Calculated properties

At the r²SCAN level, nickel oxide in No. 194 shows a highest magnetic moment on any atom of 1.55 μ_B, a volume magnetization μ0M of 0.00 T and an energy by which FM order is favored over the best competing order of -134 meV per magnetic atom. Experiment gives NiO (Fm-3m) an ordered moment of 1.9 μB (for Ni).
According to r²SCAN, Co2NiSr4O9 in No. 44 has a total magnetic moment per atom of 0.0 μB per atom.